Relaxed structures from a DFT study of the etch step (*O)3SiCl + HCl(g) + H2O(g) → (*O)2SiCl2 + *OH + H2O(g) (HCl breaking the Si-O back bond, with H2O as the proton's relay) on α-cristobalite SiO2(101) with 4.9 single silanols per nm²

They can include metastable forms, forms that only their symmetry keeps from distorting, and reference structures, such as a clean host or a free molecule. Many lattices were held, and may come from another functional. Learned potentials proposed many of the starting structures, and made any amorphous part.

A slab (2 Cl, 18 H, 64 O and 32 Si atoms), relaxed in r2SCAN+rVV10 with the first 40 atoms held:
116
Lattice="12.8567 0 0 -2.0524 12.6918 0 0 0 25" pbc="T T F"
H 7.08 2.814 6
H 3.353 5.987 6
H -0.375 9.16 6
H 8.755 12.333 6
H 1.73 0.184 6.474
H 10.859 3.357 6.474
H 7.132 6.53 6.474
H 3.405 9.703 6.474
O 5.86 1.102 7.332
O 2.133 4.275 7.332
O 11.262 7.448 7.332
O 7.535 10.621 7.332
Si 6.589 2.542 7.355
Si 2.862 5.715 7.355
Si -0.866 8.888 7.355
Si 8.264 12.061 7.355
Si 2.254 0.295 7.843
O 9.267 0.518 7.774
Si 11.383 3.467 7.843
O 5.539 3.691 7.774
Si 7.656 6.64 7.843
O 1.812 6.864 7.774
Si 3.929 9.813 7.843
O 10.941 10.037 7.774
O 0 2.816 7.898
O 9.129 5.989 7.898
O 5.402 9.162 7.898
O 1.675 12.335 7.898
Si 5.232 0.017 8.345
O 2.383 1.84 8.29
Si 1.505 3.19 8.345
O 11.512 5.013 8.29
Si 10.634 6.363 8.345
O 7.785 8.186 8.29
Si 6.907 9.536 8.345
O 4.058 11.358 8.29
O 7.806 2.577 8.414
O 4.078 5.75 8.414
O 0.351 8.923 8.414
O 9.481 12.096 8.414
Si 9.104 1.721 8.847
Si 5.378 4.893 8.847
Si 10.78 11.239 8.85
O 10.412 2.669 8.867
O 6.681 5.848 8.867
Si 1.648 8.065 8.853
O 2.955 9.018 8.866
O -0.772 12.193 8.867
O 5.259 0.643 9.836
O 1.554 3.806 9.836
O 10.658 7.003 9.825
O 6.94 10.152 9.837
O 8.883 1.149 10.341
O 5.179 4.305 10.337
O 1.434 7.499 10.35
O 10.572 10.669 10.344
O 9.295 5.272 11.235
Si 4.637 0.348 11.292
O 0.164 2.116 11.282
Si 0.932 3.541 11.297
Si 10.033 6.714 11.285
O 5.502 8.482 11.282
Si 6.323 9.875 11.298
O 1.836 11.608 11.257
O -0.095 4.73 11.649
O 3.603 1.527 11.684
O 8.992 7.891 11.659
O 5.295 11.077 11.653
Si 9.442 1.321 11.848
Si 5.729 4.494 11.847
Si 1.969 7.645 11.872
Si 11.1 10.829 11.865
O 10.905 0.652 11.973
O 7.197 3.858 12.012
O 3.44 6.996 12.002
O -0.279 10.197 12.008
Si 12.422 1.058 12.346
O 9.579 2.867 12.281
O 5.837 6.046 12.269
O 2.105 9.2 12.314
O -1.63 12.383 12.305
O 5.819 0.371 12.403
O 2.104 3.54 12.414
Si 8.726 4.243 12.361
O 11.221 6.741 12.379
Si 4.963 7.398 12.364
O 7.484 9.872 12.414
Si 1.244 10.569 12.361
Si 5.107 12.243 12.75
O 8.441 0.508 12.827
Si 3.441 2.708 12.779
O 4.699 3.717 12.826
Si -0.334 5.874 12.775
O 0.952 6.855 12.845
Si 8.821 9.032 12.806
O 10.08 10.044 12.83
O 12.55 1.792 13.799
O 8.812 4.948 13.815
O 1.317 11.271 13.83
O 5.162 7.932 13.881
H 4.971 8.851 14.102
O -0.676 5.185 14.205
O 3.351 2.101 14.289
H 9.67 4.992 14.254
O 8.714 8.405 14.287
H 2.159 11.222 14.298
H 2.959 1.228 14.404
H -0.243 4.348 14.403
H 8.101 7.677 14.425
H 12.15 1.359 14.558
Cl 4.81 11.329 14.565
H 5.151 4.428 15.35
Cl 7.499 2.111 15.524
H 4.415 3.091 15.482
H 6.401 2.858 15.763
O 5.055 3.669 15.937

A slab (2 Cl, 18 H, 64 O and 32 Si atoms), relaxed in r2SCAN+rVV10 with the first 40 atoms held:
116
Lattice="12.8567 0 0 -2.0524 12.6918 0 0 0 25" pbc="T T F"
H 7.08 2.814 6
H 3.353 5.987 6
H -0.375 9.16 6
H 8.755 12.333 6
H 1.73 0.184 6.474
H 10.859 3.357 6.474
H 7.132 6.53 6.474
H 3.405 9.703 6.474
O 5.86 1.102 7.332
O 2.133 4.275 7.332
O 11.262 7.448 7.332
O 7.535 10.621 7.332
Si 6.589 2.542 7.355
Si 2.862 5.715 7.355
Si -0.866 8.888 7.355
Si 8.264 12.061 7.355
Si 2.254 0.295 7.843
O 9.267 0.518 7.774
Si 11.383 3.467 7.843
O 5.539 3.691 7.774
Si 7.656 6.64 7.843
O 1.812 6.864 7.774
Si 3.929 9.813 7.843
O 10.941 10.037 7.774
O 0 2.816 7.898
O 9.129 5.989 7.898
O 5.402 9.162 7.898
O 1.675 12.335 7.898
Si 5.232 0.017 8.345
O 2.383 1.84 8.29
Si 1.505 3.19 8.345
O 11.512 5.013 8.29
Si 10.634 6.363 8.345
O 7.785 8.186 8.29
Si 6.907 9.536 8.345
O 4.058 11.358 8.29
O 7.806 2.577 8.414
O 4.078 5.75 8.414
O 0.351 8.923 8.414
O 9.481 12.096 8.414
Si 5.381 4.895 8.845
Si 1.647 8.067 8.85
Si 10.78 11.238 8.847
Si 9.099 1.715 8.859
O 10.412 2.662 8.867
O 6.683 5.852 8.865
O 2.956 9.015 8.869
O -0.772 12.193 8.87
O 5.271 0.681 9.81
O 1.565 3.779 9.846
O 10.743 6.984 9.825
O 6.855 10.193 9.834
O 5.197 4.326 10.342
O 1.419 7.501 10.345
O 10.568 10.654 10.337
O 8.876 1.146 10.362
O 9.48 5.118 11.164
Si 4.763 0.41 11.314
O 0.249 2.001 11.286
Si 0.971 3.449 11.305
Si 10.177 6.572 11.273
O 5.709 8.384 11.317
O 2.175 11.572 11.349
Si 6.526 9.774 11.357
O 3.562 1.455 11.668
O -0.083 4.602 11.686
O 9.077 7.647 11.708
Si 5.775 4.455 11.848
O 3.522 6.982 11.846
Si 2.031 7.599 11.838
O -0.093 10.259 11.757
Si -1.627 10.741 11.811
O 10.94 0.589 11.894
Si 9.482 1.286 11.853
O 7.269 3.856 11.943
O 7.884 9.779 12.201
O 5.638 10.87 12.189
O 5.981 0.615 12.335
Si 12.452 0.955 12.331
O 9.643 2.815 12.322
Si 8.801 4.193 12.314
Si 1.384 10.552 12.324
O 2.135 3.495 12.429
O 5.865 5.982 12.361
O 11.348 6.649 12.383
Si 5.012 7.347 12.355
O 2.168 9.131 12.354
O -1.634 12.263 12.365
Si 3.466 2.645 12.765
O 4.757 3.61 12.776
Si -0.219 5.775 12.796
O 1.084 6.734 12.823
Si 9.071 8.858 12.778
O 10.412 9.76 12.794
O 8.539 0.565 12.958
H 6.096 1.306 13.026
Si 6.003 11.811 13.447
O 12.539 1.695 13.788
O 8.885 4.944 13.754
O 1.254 11.197 13.814
O 5.056 7.936 13.866
H 9.763 5.025 14.148
H 4.541 8.723 14.065
O 3.437 2.04 14.279
O -0.538 5.124 14.251
O 8.856 8.299 14.276
H 2.096 11.374 14.252
H 2.918 1.24 14.414
H -0.206 4.231 14.395
H 8.382 7.465 14.361
H 12.219 1.194 14.543
O 6.441 2.248 14.478
Cl 7.48 11.208 14.733
H 5.543 2.461 14.77
Cl 4.414 11.708 14.772
H 6.8 1.679 15.166

A slab (2 Cl, 18 H, 64 O and 32 Si atoms), relaxed in r2SCAN+rVV10 with the first 40 atoms held:
116
Lattice="12.8567 0 0 -2.0524 12.6918 0 0 0 25" pbc="T T F"
H 7.08 2.814 6
H 3.353 5.987 6
H -0.375 9.16 6
H 8.755 12.333 6
H 1.73 0.184 6.474
H 10.859 3.357 6.474
H 7.132 6.53 6.474
H 3.405 9.703 6.474
O 5.86 1.102 7.332
O 2.133 4.275 7.332
O 11.262 7.448 7.332
O 7.535 10.621 7.332
Si 6.589 2.542 7.355
Si 2.862 5.715 7.355
Si -0.866 8.888 7.355
Si 8.264 12.061 7.355
Si 2.254 0.295 7.843
O 9.267 0.518 7.774
Si 11.383 3.467 7.843
O 5.539 3.691 7.774
Si 7.656 6.64 7.843
O 1.812 6.864 7.774
Si 3.929 9.813 7.843
O 10.941 10.037 7.774
O 0 2.816 7.898
O 9.129 5.989 7.898
O 5.402 9.162 7.898
O 1.675 12.335 7.898
Si 5.232 0.017 8.345
O 2.383 1.84 8.29
Si 1.505 3.19 8.345
O 11.512 5.013 8.29
Si 10.634 6.363 8.345
O 7.785 8.186 8.29
Si 6.907 9.536 8.345
O 4.058 11.358 8.29
O 7.806 2.577 8.414
O 4.078 5.75 8.414
O 0.351 8.923 8.414
O 9.481 12.096 8.414
Si 9.106 1.725 8.844
Si 10.777 11.234 8.848
O 10.415 2.669 8.87
Si 5.373 4.89 8.85
O 6.68 5.842 8.865
Si 1.652 8.066 8.853
O 2.953 9.025 8.864
O -0.775 12.191 8.869
O 5.283 0.641 9.833
O 1.516 3.824 9.829
O 10.714 7.001 9.822
O 6.92 10.171 9.832
O 5.137 4.29 10.329
O 1.475 7.496 10.35
O 10.545 10.634 10.329
O 8.909 1.177 10.357
O 9.258 5.307 11.164
Si 4.663 0.396 11.298
O 0.22 2.134 11.347
Si 0.937 3.594 11.315
Si 10.06 6.713 11.266
O 5.552 8.507 11.327
Si 6.344 9.912 11.317
O 1.833 11.671 11.299
O 9.03 7.912 11.594
O 3.643 1.589 11.651
O -0.115 4.749 11.693
O 5.356 11.141 11.706
Si 5.714 4.476 11.831
Si 11.111 10.78 11.836
Si 9.462 1.405 11.854
O 7.188 3.821 11.918
Si 1.994 7.669 11.876
O -0.261 10.162 11.938
O 10.921 0.739 12.046
O 3.467 7.039 12.053
O 5.859 6.038 12.2
O -1.621 12.346 12.23
O 9.577 2.946 12.314
Si 8.681 4.308 12.302
O 2.12 9.231 12.295
Si 1.247 10.583 12.342
O 5.856 0.428 12.402
Si 12.476 1.033 12.352
O 2.148 3.64 12.379
O 11.192 6.699 12.417
Si 5.004 7.4 12.391
O 7.551 9.941 12.389
Si 3.427 2.739 12.777
Si -0.315 5.897 12.839
O 0.947 6.91 12.829
Si 8.828 9.016 12.762
O 10.122 9.994 12.845
Si 5.137 12.305 12.796
O 8.465 0.623 12.883
O 4.732 3.691 12.852
O 8.746 5.118 13.698
O 1.333 11.311 13.8
O 12.524 1.559 13.907
O 5.126 7.96 13.901
O 3.041 2.042 14.195
H 8.719 7.343 14.229
O 8.488 8.281 14.167
H 0.517 1.815 14.294
O -0.383 5.291 14.32
H 6.01 8.096 14.264
H 3.449 1.191 14.391
H 9.086 4.67 14.51
H 9.571 0.948 14.632
H 1.338 10.75 14.581
H 11.699 4.861 14.716
Cl 4.928 11.539 14.659
H 11.14 1.254 14.765
O 10.27 1.222 15.255
H 10.123 2.336 15.595
Cl 10.123 3.859 16.048

A slab (2 Cl, 18 H, 64 O and 32 Si atoms), relaxed in r2SCAN+rVV10 with the first 40 atoms held:
116
Lattice="12.8567 0 0 -2.0524 12.6918 0 0 0 25" pbc="T T F"
H 7.08 2.814 6
H 3.353 5.987 6
H -0.375 9.16 6
H 8.755 12.333 6
H 1.73 0.184 6.474
H 10.859 3.357 6.474
H 7.132 6.53 6.474
H 3.405 9.703 6.474
O 5.86 1.102 7.332
O 2.133 4.275 7.332
O 11.262 7.448 7.332
O 7.535 10.621 7.332
Si 6.589 2.542 7.355
Si 2.862 5.715 7.355
Si -0.866 8.888 7.355
Si 8.264 12.061 7.355
Si 2.254 0.295 7.843
O 9.267 0.518 7.774
Si 11.383 3.467 7.843
O 5.539 3.691 7.774
Si 7.656 6.64 7.843
O 1.812 6.864 7.774
Si 3.929 9.813 7.843
O 10.941 10.037 7.774
O 0 2.816 7.898
O 9.129 5.989 7.898
O 5.402 9.162 7.898
O 1.675 12.335 7.898
Si 5.232 0.017 8.345
O 2.383 1.84 8.29
Si 1.505 3.19 8.345
O 11.512 5.013 8.29
Si 10.634 6.363 8.345
O 7.785 8.186 8.29
Si 6.907 9.536 8.345
O 4.058 11.358 8.29
O 7.806 2.577 8.414
O 4.078 5.75 8.414
O 0.351 8.923 8.414
O 9.481 12.096 8.414
Si 9.106 1.723 8.841
Si 10.778 11.236 8.849
O 10.411 2.673 8.869
Si 5.377 4.891 8.851
O 6.681 5.847 8.865
Si 1.651 8.065 8.853
O 2.953 9.023 8.865
O -0.774 12.192 8.868
O 5.266 0.642 9.835
O 1.517 3.82 9.832
O 10.683 7.011 9.817
O 6.923 10.179 9.828
O 8.907 1.14 10.336
O 5.184 4.293 10.337
O 1.467 7.489 10.35
O 10.557 10.65 10.337
Si 4.644 0.405 11.302
O 0.179 2.157 11.349
Si 0.925 3.598 11.315
O 9.284 5.334 11.254
Si 10.056 6.756 11.276
O 5.568 8.496 11.306
Si 6.327 9.918 11.303
O 1.805 11.685 11.306
O 9.021 7.948 11.614
O 3.639 1.61 11.664
O -0.109 4.781 11.676
O 5.301 11.116 11.681
Si 9.466 1.354 11.832
Si 5.741 4.489 11.847
Si -1.739 10.814 11.847
Si 2.008 7.669 11.868
O 10.923 0.687 12.024
O 7.214 3.841 11.998
O 3.481 7.037 12.031
O -0.267 10.17 11.966
O 5.882 6.052 12.214
O -1.598 12.378 12.24
O 9.599 2.902 12.252
Si 8.733 4.273 12.345
O 2.126 9.232 12.273
O 5.842 0.428 12.401
Si 12.459 1.046 12.366
O 2.125 3.633 12.394
O 11.229 6.792 12.382
Si 5.013 7.406 12.38
O 7.525 9.974 12.388
Si 1.248 10.583 12.353
O 8.461 0.567 12.84
Si 3.428 2.764 12.789
O 4.728 3.722 12.845
Si -0.312 5.939 12.804
O 0.983 6.901 12.849
Si 8.813 9.069 12.765
O 10.106 10.044 12.848
Si 5.114 12.285 12.776
O 8.943 4.982 13.791
O 1.365 11.268 13.824
O 12.474 1.596 13.908
O 5.11 7.987 13.885
O 3.069 2.107 14.229
O 8.462 8.362 14.183
H 0.467 1.837 14.303
O -0.521 5.32 14.281
H 8.808 7.474 14.334
H 5.986 8.15 14.253
H 11.436 5.047 14.496
H 9.649 0.438 14.573
H 3.627 1.395 14.557
H 8.721 4.415 14.566
H 1.524 10.69 14.574
Cl 4.92 11.511 14.638
H 10.982 1.208 14.868
O 10.136 0.91 15.268
H 9.308 1.934 15.617
Cl 8.342 2.935 15.986

A slab (2 Cl, 18 H, 64 O and 32 Si atoms), relaxed in r2SCAN+rVV10 with the first 40 atoms held:
116
Lattice="12.8567 0 0 -2.0524 12.6918 0 0 0 25" pbc="T T F"
H 7.08 2.814 6
H 3.353 5.987 6
H -0.375 9.16 6
H 8.755 12.333 6
H 1.73 0.184 6.474
H 10.859 3.357 6.474
H 7.132 6.53 6.474
H 3.405 9.703 6.474
O 5.86 1.102 7.332
O 2.133 4.275 7.332
O 11.262 7.448 7.332
O 7.535 10.621 7.332
Si 6.589 2.542 7.355
Si 2.862 5.715 7.355
Si -0.866 8.888 7.355
Si 8.264 12.061 7.355
Si 2.254 0.295 7.843
O 9.267 0.518 7.774
Si 11.383 3.467 7.843
O 5.539 3.691 7.774
Si 7.656 6.64 7.843
O 1.812 6.864 7.774
Si 3.929 9.813 7.843
O 10.941 10.037 7.774
O 0 2.816 7.898
O 9.129 5.989 7.898
O 5.402 9.162 7.898
O 1.675 12.335 7.898
Si 5.232 0.017 8.345
O 2.383 1.84 8.29
Si 1.505 3.19 8.345
O 11.512 5.013 8.29
Si 10.634 6.363 8.345
O 7.785 8.186 8.29
Si 6.907 9.536 8.345
O 4.058 11.358 8.29
O 7.806 2.577 8.414
O 4.078 5.75 8.414
O 0.351 8.923 8.414
O 9.481 12.096 8.414
Si 9.105 1.725 8.843
Si 10.777 11.234 8.848
O 10.415 2.668 8.87
Si 5.373 4.89 8.85
O 6.68 5.842 8.865
Si 1.652 8.066 8.853
O 2.953 9.025 8.864
O -0.776 12.191 8.869
O 5.282 0.641 9.834
O 1.517 3.824 9.829
O 10.711 6.999 9.824
O 6.923 10.171 9.831
O 5.141 4.29 10.33
O 1.474 7.494 10.349
O 10.549 10.635 10.33
O 8.903 1.177 10.356
O 9.261 5.306 11.173
Si 4.66 0.396 11.298
O 0.217 2.138 11.349
Si 0.937 3.596 11.314
Si 10.061 6.713 11.27
O 5.555 8.503 11.323
Si 6.344 9.91 11.314
O 1.826 11.674 11.298
O 9.031 7.912 11.601
O 3.644 1.593 11.651
O -0.112 4.754 11.688
O 5.352 11.138 11.699
Si 5.716 4.476 11.833
Si -1.743 10.782 11.839
Si 9.461 1.401 11.851
O 7.19 3.821 11.921
Si 1.997 7.669 11.874
O -0.26 10.163 11.945
O 10.92 0.732 12.033
O 3.469 7.037 12.05
O 5.862 6.038 12.205
O -1.618 12.349 12.23
Si 12.472 1.033 12.349
O 9.578 2.94 12.317
Si 8.684 4.304 12.309
O 2.126 9.232 12.288
Si 1.25 10.582 12.344
O 5.855 0.425 12.402
O 2.148 3.641 12.379
O 11.194 6.701 12.42
Si 5.005 7.399 12.389
O 7.55 9.944 12.387
Si 3.426 2.742 12.778
Si -0.311 5.898 12.838
O 0.949 6.913 12.83
Si 8.827 9.02 12.764
O 10.122 9.998 12.845
Si 5.136 12.3 12.79
O 8.465 0.617 12.881
O 4.732 3.693 12.851
O 8.75 5.108 13.709
O 1.346 11.296 13.807
O 12.504 1.556 13.905
O 5.126 7.966 13.898
O 3.04 2.049 14.197
O 8.479 8.294 14.171
H 0.488 1.826 14.3
O -0.378 5.284 14.316
H 8.726 7.361 14.25
H 6.01 8.101 14.261
H 3.465 1.211 14.411
H 9.094 4.655 14.515
H 9.551 0.917 14.61
H 1.448 10.727 14.574
Cl 4.931 11.524 14.65
H 11.705 4.847 14.706
H 11.12 1.219 14.753
O 10.248 1.182 15.24
H 10.11 2.295 15.584
Cl 10.136 3.818 16.039

A slab (2 Cl, 16 H, 63 O and 32 Si atoms), relaxed in r2SCAN+rVV10 with the first 40 atoms held:
113
Lattice="12.8567 0 0 -2.0524 12.6918 0 0 0 25" pbc="T T F"
H 7.08 2.814 6
H 3.353 5.987 6
H -0.375 9.16 6
H 8.755 12.333 6
H 1.73 0.184 6.474
H 10.859 3.357 6.474
H 7.132 6.53 6.474
H 3.405 9.703 6.474
O 5.86 1.102 7.332
O 2.133 4.275 7.332
O 11.262 7.448 7.332
O 7.535 10.621 7.332
Si 6.589 2.542 7.355
Si 2.862 5.715 7.355
Si -0.866 8.888 7.355
Si 8.264 12.061 7.355
Si 2.254 0.295 7.843
O 9.267 0.518 7.774
Si 11.383 3.467 7.843
O 5.539 3.691 7.774
Si 7.656 6.64 7.843
O 1.812 6.864 7.774
Si 3.929 9.813 7.843
O 10.941 10.037 7.774
O 0 2.816 7.898
O 9.129 5.989 7.898
O 5.402 9.162 7.898
O 1.675 12.335 7.898
Si 5.232 0.017 8.345
O 2.383 1.84 8.29
Si 1.505 3.19 8.345
O 11.512 5.013 8.29
Si 10.634 6.363 8.345
O 7.785 8.186 8.29
Si 6.907 9.536 8.345
O 4.058 11.358 8.29
O 7.806 2.577 8.414
O 4.078 5.75 8.414
O 0.351 8.923 8.414
O 9.481 12.096 8.414
Si 5.38 4.894 8.847
Si 9.105 1.719 8.851
O 10.408 2.671 8.869
O 6.679 5.85 8.862
Si 1.651 8.065 8.854
O 2.952 9.024 8.863
Si 10.78 11.237 8.853
O -0.772 12.192 8.864
O 1.516 3.852 9.814
O 10.644 7.039 9.81
O 6.968 10.152 9.824
O 5.261 0.625 9.852
O 5.205 4.292 10.332
O 1.462 7.484 10.349
O 10.573 10.673 10.35
O 8.896 1.123 10.352
H 5.41 12.013 10.751
O -0.005 2.252 11.23
Si 0.806 3.655 11.243
O 9.065 5.518 11.232
Si 9.932 6.885 11.246
Si 6.216 10.029 11.25
Si 4.555 0.512 11.305
O 5.19 11.283 11.345
O 5.388 8.647 11.355
O 1.735 11.792 11.399
O 3.531 1.748 11.533
O -0.198 4.885 11.539
O 8.969 8.14 11.554
Si 9.391 1.488 11.864
Si 5.658 4.588 11.86
Si 1.915 7.726 11.889
Si 11.042 10.936 11.88
O 9.549 3.078 12.055
O 5.783 6.168 12.136
O -0.351 10.314 12.122
O 10.824 0.831 12.178
O 7.118 3.963 12.165
O 3.375 7.106 12.165
O 2.026 9.3 12.222
O -1.694 12.515 12.196
Si 8.662 4.402 12.339
Si 12.386 1.193 12.373
O 1.949 3.672 12.388
O 11.087 6.85 12.381
Si 4.919 7.508 12.416
O 7.364 10.091 12.388
Si 1.191 10.665 12.438
O 5.682 0.684 12.456
Si 3.306 2.854 12.71
Si -0.443 5.982 12.711
Si 8.689 9.228 12.73
O 4.569 3.858 12.806
O 0.831 6.97 12.828
O 8.308 0.866 12.888
O 9.967 10.215 12.851
Si 6.868 0.569 13.52
O -0.204 1.852 13.838
O 8.944 4.981 13.83
O 5.12 8.02 13.936
O 1.335 11.207 13.96
O 2.99 2.155 14.143
H 9.87 4.976 14.119
O -0.811 5.227 14.109
O 8.326 8.477 14.127
H 0.696 1.767 14.182
H 6.025 8.204 14.223
H -0.369 4.391 14.302
H 8.8 7.67 14.353
H 2.18 11.055 14.397
Cl 4.787 11.453 14.455
H 3.715 1.748 14.628
Cl 6.495 1.953 14.972

A slab (2 Cl, 16 H, 63 O and 32 Si atoms), relaxed in r2SCAN+rVV10 with the first 40 atoms held:
113
Lattice="12.8567 0 0 -2.0524 12.6918 0 0 0 25" pbc="T T F"
H 7.08 2.814 6
H 3.353 5.987 6
H -0.375 9.16 6
H 8.755 12.333 6
H 1.73 0.184 6.474
H 10.859 3.357 6.474
H 7.132 6.53 6.474
H 3.405 9.703 6.474
O 5.86 1.102 7.332
O 2.133 4.275 7.332
O 11.262 7.448 7.332
O 7.535 10.621 7.332
Si 6.589 2.542 7.355
Si 2.862 5.715 7.355
Si -0.866 8.888 7.355
Si 8.264 12.061 7.355
Si 2.254 0.295 7.843
O 9.267 0.518 7.774
Si 11.383 3.467 7.843
O 5.539 3.691 7.774
Si 7.656 6.64 7.843
O 1.812 6.864 7.774
Si 3.929 9.813 7.843
O 10.941 10.037 7.774
O 0 2.816 7.898
O 9.129 5.989 7.898
O 5.402 9.162 7.898
O 1.675 12.335 7.898
Si 5.232 0.017 8.345
O 2.383 1.84 8.29
Si 1.505 3.19 8.345
O 11.512 5.013 8.29
Si 10.634 6.363 8.345
O 7.785 8.186 8.29
Si 6.907 9.536 8.345
O 4.058 11.358 8.29
O 7.806 2.577 8.414
O 4.078 5.75 8.414
O 0.351 8.923 8.414
O 9.481 12.096 8.414
Si 5.38 4.893 8.848
Si 9.106 1.718 8.853
O 10.407 2.676 8.863
O 6.68 5.848 8.865
Si 1.65 8.064 8.852
O 2.953 9.026 8.873
Si 10.779 11.238 8.85
O -0.77 12.191 8.867
O 5.231 0.632 9.848
O 1.523 3.84 9.819
O 10.648 7.022 9.818
O 6.937 10.161 9.825
O 5.192 4.292 10.335
O 1.455 7.477 10.344
O 10.574 10.664 10.344
O 8.926 1.142 10.353
O 0.041 2.189 11.227
O 9.128 5.431 11.236
O 5.549 8.4 11.241
Si 6.212 9.884 11.24
Si 4.584 0.461 11.312
Si 0.828 3.604 11.25
Si 9.959 6.822 11.261
O 1.869 11.681 11.417
H 4.147 10.602 11.508
O 5.034 10.979 11.462
O 3.48 1.615 11.585
O -0.187 4.818 11.567
O 8.97 8.054 11.59
Si 9.426 1.42 11.866
Si 5.682 4.477 11.867
Si 1.946 7.665 11.877
Si 11.064 10.89 11.87
O 7.157 3.856 12.094
O 3.415 7.038 12.091
O -0.318 10.26 12.067
O 10.865 0.758 12.153
O 9.592 3.001 12.154
O 2.077 9.238 12.248
O -1.65 12.459 12.228
Si 8.685 4.327 12.341
O 5.801 6.024 12.281
Si 12.418 1.136 12.372
O 1.98 3.623 12.387
O 11.125 6.806 12.387
Si 4.964 7.399 12.383
O 7.371 10.034 12.361
Si 1.212 10.595 12.441
O 5.716 0.666 12.452
Si 3.302 2.76 12.731
Si -0.414 5.93 12.728
Si 8.698 9.181 12.729
O 4.615 3.696 12.796
O 0.875 6.907 12.825
O 9.991 10.154 12.833
O 8.358 0.737 12.872
Si 6.908 0.549 13.512
O -0.19 1.811 13.834
O 8.887 4.954 13.829
O 5.097 8.065 13.85
O 1.292 11.139 13.965
O -0.767 5.197 14.139
O 8.329 8.472 14.147
H 0.705 1.722 14.192
O 2.968 2.111 14.184
H 9.792 4.923 14.173
H 5.989 8.252 14.174
H -0.35 4.346 14.318
H 8.776 7.651 14.376
H 2.146 11.071 14.407
Cl 4.732 11.477 14.527
H 3.687 1.713 14.684
Cl 6.606 1.996 14.919

A slab (2 Cl, 16 H, 63 O and 32 Si atoms), relaxed in r2SCAN+rVV10 with the first 40 atoms held:
113
Lattice="12.8567 0 0 -2.0524 12.6918 0 0 0 25" pbc="T T F"
H 7.08 2.814 6
H 3.353 5.987 6
H -0.375 9.16 6
H 8.755 12.333 6
H 1.73 0.184 6.474
H 10.859 3.357 6.474
H 7.132 6.53 6.474
H 3.405 9.703 6.474
O 5.86 1.102 7.332
O 2.133 4.275 7.332
O 11.262 7.448 7.332
O 7.535 10.621 7.332
Si 6.589 2.542 7.355
Si 2.862 5.715 7.355
Si -0.866 8.888 7.355
Si 8.264 12.061 7.355
Si 2.254 0.295 7.843
O 9.267 0.518 7.774
Si 11.383 3.467 7.843
O 5.539 3.691 7.774
Si 7.656 6.64 7.843
O 1.812 6.864 7.774
Si 3.929 9.813 7.843
O 10.941 10.037 7.774
O 0 2.816 7.898
O 9.129 5.989 7.898
O 5.402 9.162 7.898
O 1.675 12.335 7.898
Si 5.232 0.017 8.345
O 2.383 1.84 8.29
Si 1.505 3.19 8.345
O 11.512 5.013 8.29
Si 10.634 6.363 8.345
O 7.785 8.186 8.29
Si 6.907 9.536 8.345
O 4.058 11.358 8.29
O 7.806 2.577 8.414
O 4.078 5.75 8.414
O 0.351 8.923 8.414
O 9.481 12.096 8.414
Si 9.106 1.722 8.849
Si 5.372 4.892 8.847
O 10.408 2.674 8.869
O 6.681 5.84 8.866
Si 1.653 8.066 8.855
O 2.953 9.026 8.862
Si 10.78 11.238 8.854
O -0.77 12.191 8.864
O 1.518 3.853 9.812
O 10.647 6.989 9.834
O 6.966 10.146 9.829
O 5.31 0.618 9.851
O 8.894 1.14 10.349
O 5.118 4.289 10.32
O 1.47 7.51 10.357
O 10.575 10.684 10.355
H 5.262 11.826 10.757
O 0.031 2.21 11.208
Si 0.825 3.625 11.247
Si 4.581 0.452 11.282
O 9.091 5.459 11.298
Si 9.977 6.818 11.292
O 5.512 8.492 11.33
Si 6.244 9.931 11.261
O 1.786 11.714 11.305
O 5.141 11.117 11.4
O 3.51 1.643 11.503
O -0.188 4.836 11.572
O 9.015 8.079 11.594
Si 5.614 4.477 11.847
Si 9.391 1.436 11.868
Si 1.937 7.717 11.899
Si 11.057 10.926 11.885
O 7.086 3.818 11.996
O 10.839 0.793 12.133
O 3.402 7.088 12.137
O -0.327 10.308 12.1
O 9.515 3.013 12.189
O 5.764 6.031 12.235
O -1.677 12.498 12.24
Si 8.584 4.331 12.333
O 2.047 9.282 12.293
Si 12.39 1.177 12.359
O 1.984 3.625 12.373
O 11.127 6.77 12.426
Si 4.955 7.422 12.422
O 7.394 10.03 12.395
Si 1.217 10.657 12.4
O 5.678 0.62 12.465
Si 3.285 2.726 12.7
O 8.326 0.718 12.848
O 4.575 3.696 12.812
Si -0.382 5.926 12.767
O 0.859 6.961 12.827
Si 8.728 9.183 12.751
O 9.997 10.186 12.855
Si 6.886 0.519 13.512
O -0.264 1.881 13.814
O 8.706 4.999 13.812
O 5.138 7.995 13.923
O 1.369 11.345 13.874
O 2.921 1.956 14.088
H 3.251 1.058 14.22
H 0.644 1.895 14.153
H -0.646 4.24 14.21
O -0.515 5.195 14.199
H 6.04 8.176 14.22
O 8.382 8.45 14.162
H 8.872 7.65 14.382
H 2.157 11.1 14.374
Cl 4.749 11.451 14.527
H 8.471 4.452 14.567
Cl 6.633 1.99 14.905
